Compound & Space group & System & Method & Remark & net spin moment [Bohr magnetons per atom] \\
\hline
rhombohedral SrVF6 & R-3m, no. 166 & - & PBEsol & - & 0.12 \\
K2LiCrH6 & P-3m1 & - & HSE06 & - & 0.30 \\
cubic TiMnIrRu & P-43m, no. 215 & - & HSE06 & - & 1.08 \\
tetragonal MgFeO2 & P4/mmm, no. 123 & - & r2SCAN & - & 1.00 \\
tetragonal CrAl3 & I4/mmm, no. 139 & +2% uniaxial deformation along [001] & LDA & not the ground state & 0.43 \\
orthorhombic NiCuIr & Imma, no. 74 & pressurized to 4.5 GPa & HSE06 & - & 0.62 \\
trigonal Ba3FeSn2O9 & P-3m1, no. 164 & - & HSE06 & - & 0.27 \\
hexagonal Fe2GaC & P-6m2, no. 187 & (10-10) in-plane biaxial strain of -2% & r2SCAN & doubtful & 0.00 \\
Mn4Pt2Pd2CoNi3 & I4mm & - & r2SCAN & - & 1.68 \\
MnOs3Al2 & Cmmm & at 8 GPa & PBEsol & - & 0.38 \\
KMn2S2 & I4/mmm & - & PBEsol & doubtful & 0.33 \\
monoclinic CoTi2Se4 & C2/m, no. 12 & - & PBEsol & - & 0.07 \\
cubic Ni2SiO4 & Fd-3m, no. 227 & pressurized to 5 GPa & mBJ & - & 0.57 \\
cubic NpCo2 & Fd-3m, no. 227 & (001) in-plane biaxial strain of +0.75% & LDA & - & 0.59 \\
rhombohedral V3CrN4 & R-3m, no. 166 & - & PBEsol & doubtful & 0.25 \\
CuMoO4-III & - & - & vdW-DF-cx+U & - & 0.17 \\
orthorhombic CuCoF4 & Immm, no. 71 & - & LDA & - & 0.05 \\
U2NiZnSn2 & P-6m2 & +3% biaxial strain in the (0001) plane, other dimensions held & WC & - & 0.89 \\
tetragonal NaMoIn2F6 & I4/mmm, no. 139 & - & PBEsol & - & 0.30 \\
rhombohedral Ni2CoTaO6 & R3, no. 146 & - & AM05 & - & 0.40 \\
tetragonal TaFeNi2 & P4/mmm, no. 123 & - & PBEsol & - & 0.20 \\
tetragonal CoPd4Ni2Cu & P4mm, no. 99 & (001) in-plane biaxial strain of +1% & PBEsol & doubtful: the k-mesh, or the interpolation on it, may be too coarse & 0.58 \\
Ti2VSSe5 & P3m1 & +3% shear strain between [11-20] and [1-100] & LDA & - & 0.11 \\
orthorhombic MnBSbO & Pmc2_1, no. 26 & in the unit cell of MnBAsO & PBEsol & - & 0.00 \\